We ran PET-OMat-S (machine-learned potential) on the gadolinium molybdenum oxide Gd2Mo2O7 (Fd-3m, No. 227) (+1% uniaxial strain along [001]) and found that its strain-induced change in total energy is 0.852 meV/atom and its σ (uniaxial, tension positive) is 2.066 GPa. When a 2D form of Sb2S3 (-2% biaxial strain in its plane) is calculated with BLYP+D3, the strain-induced change in total energy is 3.164 meV/atom and the average in-plane stress σ2D (+ tensile, − compressive) is -0.944 N/m. We ran GFN1-xTB (tight binding) on SnPbGe2Si16 (Pm) (+1.5% biaxial strain in the (001) plane) and found that its strain-induced change in total energy is 4.253 meV/atom and its mean biaxial stress (tension positive) is 1.971 GPa. We ran PBE on CuAu-ordered InGaSb2 (P-4m2) (+2% uniaxial strain along [110]) and found that its strain-induced change in total energy is 1.481 meV/atom and its σ (uniaxial, tension positive) is 0.860 GPa. We ran SevenNet-l3i5 (machine-learned potential) on Ga-I (+2.4% biaxial strain in the (100) plane) and found that its strain-induced change in total energy is 2.285 meV/atom and its mean biaxial stress (tension positive) is 0.686 GPa. When the indium gallium aluminum nitride InGaAl2N4 (P-42m, No. 111) (+1% biaxial strain in the (001) plane) is calculated with PET-OMAD-S (machine-learned potential), the strain-induced change in total energy is 1.558 meV/atom and the mean biaxial stress (tension positive) is 2.075 GPa. When α-LiGaO2 (R-3m) (+1.2% uniaxial strain along [11-20]) is calculated with r2SCAN, the strain-induced change in total energy is 1.010 meV/atom and the σ (uniaxial, tension positive) is 3.557 GPa. When Ti2VCN2 (P-3m1, No. 164) (+1.6% uniaxial strain along [0001]) is calculated with PET-MAD-S 1.6 (machine-learned potential), the strain-induced change in total energy is 2.558 meV/atom and the σ (uniaxial, tension positive) is 5.454 GPa. When La2Se2HI (Pmm2, No. 25) (+1% biaxial strain in the (100) plane) is calculated with PBEsol, the strain-induced change in total energy is 1.166 meV/atom and the mean biaxial stress (tension positive) is 0.722 GPa. We ran PET-OMat-S+D3(BJ) (machine-learned potential) on SnGe3O8 (Immm, No. 71) (+0.8% uniaxial strain along [010]) and found that its strain-induced change in total energy is 0.693 meV/atom and its σ (uniaxial, tension positive) is 2.662 GPa. When Hf2Zr2S3Se5 (P3m1, No. 156) (+3% biaxial strain in the (0001) plane) is calculated with MACE-MPA-0+D3(BJ) (machine-learned potential), the strain-induced change in total energy is 17.21 meV/atom and the mean biaxial stress (tension positive) is 3.723 GPa. When In4Ga4S3Se5 (P3m1, No. 156) (+2.25% shear strain between [1-100] and [0001]) is calculated with PBE+D3(BJ), the strain-induced change in total energy is 0.356 meV/atom and the τ is 0.194 GPa. When HgZn3S3Te (Cm) (+0.75% uniaxial strain along [001]) is calculated with MACE-MPA-0 (machine-learned potential), the strain-induced change in total energy is 0.197 meV/atom and the σ (uniaxial, tension positive) is 0.352 GPa. When the magnesium zinc oxide Mg2ZnO3 (P-3m1, No. 164) (+1.2% biaxial strain in the (0001) plane) is calculated with r²SCAN+D4, the strain-induced change in total energy is 3.263 meV/atom and the mean biaxial stress (tension positive) is 4.576 GPa. When the hafnium tungsten titanium silicide HfWTi2Si4 (Pm, No. 6) (-0.8% uniaxial strain along [100]) is calculated with PET-MAD-S 1.6 (machine-learned potential), the strain-induced change in total energy is 0.825 meV/atom and the σ (uniaxial, tension positive) is -2.241 GPa. When Zn5S3Se2 (R3m, No. 160) (-1.5% biaxial strain in the (10-10) plane) is calculated with PBE, the strain-induced change in total energy is 3.568 meV/atom and the mean biaxial stress (tension positive) is -1.662 GPa. When zinc-blende GaN (F-43m, No. 216) (-1.5% uniaxial strain along [111]) is calculated with GFN1-xTB (tight binding), the strain-induced change in total energy is 1.550 meV/atom and the σ (uniaxial, tension positive) is -2.576 GPa. We ran PET-OMAD-S (machine-learned potential) on Li2CdSiO4 (C2/m, No. 12) (+2.4% biaxial strain in the (001) plane) and found that its strain-induced change in total energy is 7.185 meV/atom and its mean biaxial stress (tension positive) is 4.726 GPa. We ran PBEsol on CaCH2O3Cl (C2/m, No. 12) (-1.5% biaxial strain in the (001) plane, other dimensions held) and found that its strain-induced change in total energy is 3.489 meV/atom and its mean biaxial stress (tension positive) is -2.866 GPa. When HfSi2O6 (C222, No. 21) (-2.4% biaxial strain in the (100) plane) is calculated with PET-OMat-S (machine-learned potential), the strain-induced change in total energy is 8.699 meV/atom and the mean biaxial stress (tension positive) is -3.363 GPa. When Ti3Nb2C2N3 (R3m, No. 160) (+2.25% biaxial strain in the (0001) plane) is calculated with MACE-MPA-0 (machine-learned potential), the strain-induced change in total energy is 14.87 meV/atom and the mean biaxial stress (tension positive) is 9.927 GPa. When the rubidium copper titanium nitride RbCuTiN2 (P-4m2, No. 115) (-0.75% uniaxial strain along [001]) is calculated with PBEsol, the strain-induced change in total energy is 0.473 meV/atom. We ran SevenNet-0 (machine-learned potential) on the strontium ruthenium oxide Sr3Ru2O7 (I4/mmm, No. 139) (-4.5% uniaxial strain along [110], other dimensions held) and found that its strain-induced change in total energy is 16.84 meV/atom and its σ (uniaxial, tension positive) is -9.400 GPa. When the zirconium manganese telluride Zr6MnTe2 (P-62m, No. 189) (-1.5% biaxial strain in the (10-10) plane) is calculated with PET-OMat-S (machine-learned potential), the strain-induced change in total energy is 4.837 meV/atom and the mean biaxial stress (tension positive) is -2.441 GPa.